Within a mean-field microkinetic model on rev-vdW-DF2 (worse than guessing on published processes), thermal Rh ALD on a Rh(211) surface with MeCpRh(CHD) as precursor and H2 as co-reactant (doses: 10 Pa for 2 s then 100 Pa for 10 s, with 5 s purges, chd: 1,3-cyclohexadiene) (remark: this model missed its lab check; every site acts as a step edge in the model; the precursor already loosens a ligand as it lands; the model has no sink for the precursor's carbon, so any that stays limits growth; by-products leave only because the model's crowding weakens their binding; self-limited growth, with solid C favoured; growth that counts as self-limited may still rise with the dose) is found to have a net Rh loading per cycle at T = 300 °C of 28 atoms/nm².